Calculated properties

Q: What does r2SCAN give for Pd13Te2 (P-1)?
A: The mean atomic volume is 15.8 Å^3/atom.